Calculated properties

| crystal | space group | functional | ∂P$_a$/∂T at constant strain at 300 K [MPa/K] | thermal pressure coefficient along the b axis at 300 K [MPa/K] | thermal pressure coefficient along the c axis at 300 K [MPa/K] |
|---|---|---|---|---|---|
| tetragonal dimagnesium titanate | - | DFT-r2SCAN | 3.5 | 3.5 | 3.6 |
| Sc8Te | P-62m | DFT-r2SCAN | 1.9 | 1.9 | 2.4 |
| Nb3S4 | P63/m | DFT-r2SCAN | 2.1 | 2.1 | 2.7 |
| tetragonal platinous sulfide | - | DFT-r2SCAN | 1.6 | 1.6 | 2.7 |
| HfMoSi | Pnma | DFT-r2SCAN | 3.7 | 3.5 | 3.5 |
| marcasite-type ruthenium diantimonide | - | DFT-r2SCAN | 2.9 | 2.8 | 2.4 |
| perovskite zinc metagermanate | Pnma | DFT-r2SCAN | 6.9 | 4.8 | 5.2 |
| Bi$_4$In$_2$S$_9$ | P$\bar{3}$c1 | r²SCAN+rVV10 | 2.2 | 2.2 | 2.1 |
| beta-tungsten monoboride | Cmcm | DFT-r2SCAN | 6.5 | 5.7 | 5.5 |
| ordered Hg$_{0.5}$Cd$_{0.5}$Te | P3m1 | r²SCAN+rVV10 | 0.44 | 0.44 | 0.53 |
| GaAlSb2 | P-4m2 | r²SCAN+rVV10 | 0.90 | 0.90 | 0.91 |
| CaMnGe | P4/nmm | DFT-r2SCAN | 2.4 | 2.4 | 2.2 |